When CH3CH2CHC adsorbed on the Ir(100) surface is calculated with rev-vdW-DF2, the Bader net charge Q_ads is -0.34 e, the change in work function due to adsorption of one adsorbate per 1.19 nm² is -0.56 eV and the ω_max of the adsorbate (harmonic) is 3018 1/cm.

When the reaction SbH3(g) → SbH2* + H* (dissociative adsorption; SbH2 goes to the Sn atom and H to the Ge atom) at the two atoms of one dimer (bare Ge and bare Sn) on otherwise H-passivated Ge(001)-2×1 surface (lateral cell area of 2.56 nm²) is calculated with rev-vdW-DF2//r2SCAN+rVV10 (remark: r2SCAN+rVV10 missed its lab check on barriers; one fragment hasn't reached its own site), the activation energy from the adsorbed state is 0.42 eV and the ETS relative to separated reactants is -0.22 eV.

When an O atom (neighbours Ga at 1.83 Å (which has 4 O), Zn at 1.94 Å (4 O), In at 2.35 Å (6 O), In at 2.50 Å (6 O); 2.53 Å from the defect) at an O vacancy (charge +2; the missing O was bonded to 2 In and 1 Ga; nearest metals Ga at 2.3 Å, In at 2.5 Å, In at 2.6 Å, Zn at 2.9 Å and In at 3.1 Å) in amorphous In-Ga-Zn-O (In:Ga:Zn = 3:2:1) (broadening width 1 eV, energies corrected to reproduce the experimental peak in ZnO) is calculated with r2SCAN with half a core hole (remark: such values missed their lab check; a learned potential made the glass), the rising-edge energy at 0.25 Mb in the O K-edge absorption spectrum is 531.94 eV, the normalized first moment of the O K-edge XAS spectrum over 528–548 eV is 538.59 eV, the O K-edge XANES peak energy (peak 1 of 3) is 534.0 eV, the O K-edge NEXAFS peak energy (2nd peak out of 3) is 535.3 eV and the O K-edge absorption peak energy (3rd of 3 peaks) is 546.0 eV.

When the P-P pair (P(Si)–P(Si)) in Si2N2O (Cmc21) (C1 geometry, q = 0) is calculated with PBEsol at r2SCAN's lattice, the defect bond length d_P-N (shortest) is 1.542 Å.